{"compound": "In3O", "space_group": "P6322", "method": "SCAN", "calculated band gap [eV]": 0.00}
{"compound": "Pd4CoFe3", "space_group": "C2/m", "method": "EAM (force field)", "bulk modulus [GPa]": 181}